Simulation summary

Crystal; Symmetry; Case; Functional; Result
Cr3B4; Immm; +1.5% biaxial strain in the (100) plane; PBEsol; "longest center-to-vertex distance in the B coordination polyhedron 1.768 Å; strain perpendicular to the (100) plane -1.008 %"
orthorhombic Sn₂Cu₃Co₃; Pmm2; -1.5% strain applied along the [010] axis; PBEsol; "a-axis lattice constant 4.260 Å; b-axis lattice constant 5.255 Å; lattice constant c 4.592 Å; ρ_calc 9.772 g/cm^3; average nearest-neighbor distance 2.550 Å; minimum distance from Co to its nearest neighbors 2.525 Å"